Calculated properties

- Cs2RuO2Cl4 (space group I4/mmm), (100) surface, 7.2 Å film: HSE06 E_vac − E_CBM 4.3 eV
- Y2Se3 (space group R-3c), (10-11) surface, 8.8 Å film: PBEsol E_vac − E_CBM 4.5 eV
- SnGe2Se2Te (space group Cmc21), (110) surface, 17.1 Å film: HLE17 E_vac − E_CBM 4.3 eV
- Br6Cs2HgPt (100) surface (space group I4/mmm), 3.9 Å film: HSE12 E_vac − E_CBM 3.7 eV
- Br2Cs (110) surface (space group I4/mmm), 10.3 Å film: PBEsol E_vac − E_CBM 3.5 eV
- N2OZr2 (100) surface (space group I4/mmm), 12.0 Å film: HSE06 E_vac − E_CBM 2.2 eV
- BaNiSi (001) surface (space group Cmce), 3.8 Å film: BEEF-vdW E_vac − E_CBM 4.0 eV
- BaMgF4 (space group Cmc21), (010) surface, 14.6 Å film: HSE12 E_vac − E_CBM 0.8 eV